Simulation summary

We ran DFT-PBEsol on KTcO3 (P21/m) (remark: without LO-TO splitting) and found that its highest zone-center phonon frequency is 937 cm⁻¹.

When Na3VBr6 (C2) is calculated with PET-OMat-S (machine-learned potential) (remark: without LO-TO splitting), the highest zone-center phonon frequency is 241 cm⁻¹.

We ran PET-OMat-S (machine-learned potential) on Ti2FeIr (P4/mmm) (remark: without LO-TO splitting) and found that its highest zone-center phonon frequency is 324 cm⁻¹.

When ScZr2Zn6 (P6/mmm) is calculated with PET-MAD-S 1.6 (machine-learned potential) (remark: without LO-TO splitting), the highest zone-center phonon frequency is 235 cm⁻¹.

When BaNi2Si (P63/mmc) is calculated with SevenNet-l3i5 (machine-learned potential) (remark: without LO-TO splitting), the highest zone-center phonon frequency is 368 cm⁻¹.

We ran rigid-ion Morse (force field) on MgZn5O6 (C2/m) (remark: without LO-TO splitting) and found that its highest zone-center phonon frequency is 719 cm⁻¹.

We ran SevenNet-0 (machine-learned potential) on Fe3Al2B2 (Cmmm) (remark: without LO-TO splitting) and found that its highest zone-center phonon frequency is 853 cm⁻¹.

We ran DFT-PBEsol on V5Co8 (R-3m) (remark: without LO-TO splitting) and found that its highest zone-center phonon frequency is 437 cm⁻¹.

When TiNbGe (P4/nmm) is calculated with PET-OMat-S (machine-learned potential) (remark: without LO-TO splitting), the highest zone-center phonon frequency is 360 cm⁻¹.

We ran SevenNet-0 (machine-learned potential) on Pd3InSn (C2/m) (remark: without LO-TO splitting) and found that its highest zone-center phonon frequency is 179 cm⁻¹.

When Sn2Ge3C (P3m1) is calculated with MACE-MPA-0 (machine-learned potential) (remark: without LO-TO splitting), the highest zone-center phonon frequency is 463 cm⁻¹.

We ran DFT-PBEsol on WRh3 (I4/mmm) (remark: without LO-TO splitting) and found that its highest zone-center phonon frequency is 234 cm⁻¹.